First-principles data

Task: estimate the r2SCAN+rVV10 result for zinc-blende ZnSe (F-43m).
Answer: ρ_calc 5.34 g/cm^3, decomposition energy (negative if stable) -494 meV per atom and E_coh 3.02 eV atom⁻¹
As measured, it has a density of 5.263 g/cm³ (stilleite, cubic, 298 K, X-ray cell volume) and a cohesive energy of 2.58 eV per atom (bulk 3D crystal).

Task: estimate the r²SCAN result for Sn3SiO5 (P2_1, No. 4).
Answer: ρ_calc 5.40 g/cm^3, decomposition energy (negative if stable) 91 meV per atom and E_coh 5.03 eV atom⁻¹